First-principles data

According to r2SCAN, ScMnCo4 [F-43m] has a site moments (Sc) of -0.38 μB, a site moments (Mn) of 3.84 μB and a site moments (Co) of 1.82 μB.

According to r2SCAN+U, RbCuCrF6 [No. 5] has a quadrupole coupling size (Cr) of 12.3 MHz and a highest NQR line (Cr) of 6.23 MHz.

According to r2SCAN, Sr2Ir3Ge [No. 166] has an absorption of a small sphere in water (400 to 700 nm) of 21 μm²/μm³ and an absorption of a small sphere in water (700 to 1350 nm) of 4.0 μm²/μm³.

At the r2SCAN level, NaTl2GaF6 [No. 225] shows a formation energy of -2.62 eV per atom.

At the r2SCAN level, CaCu2Al10 [No. 69] shows an interband ε2 (3 eV) of 13 and an interband ε2 (5 eV) of 3.7.

At the r2SCAN level, YPS4 [I41/acd] shows a field gradient Vzz (P) of 0.45 ×10²¹ V/m² and a field gradient's asymmetry (P) of 0.81.

At the r2SCAN+rVV10 level, C13H9CoN5O5 [C2/c] shows an electron mass (at 3° from a) of 6.3 m_e and an electron mass (along b) of 17 m_e.

According to r2SCAN, SrCaBiF2 [No. 107] has an absorption of a small sphere in water (400 to 700 nm) of 39 μm²/μm³ and an absorption of a small sphere in water (700 to 1350 nm) of 2.1 μm²/μm³.

According to r2SCAN, CaPt(PO4)2 [No. 147] has a volume of 11.5 Å³ per atom.

According to r2SCAN, ZrPd15Sn4 [No. 123] has a colour CIELAB (L*) of 84, a colour CIELAB (a*) of 0.00, a colour CIELAB (b*) of 3 and a colour CIELAB (C*) of 3.

At the r2SCAN level, Gd2CoGe2 [No. 12] shows a formation energy of -0.73 eV per atom.

According to r2SCAN, Ce2Cu2Cd [No. 12] has a net magnetic moment of 0.00 μB per atom.